Calculated properties

PBEsol predicts that BaTiO2S [No. 25] (biaxial ε∥ = -2.4%, (010) plane) has an average volume per atom of 16.6 Å3/atom.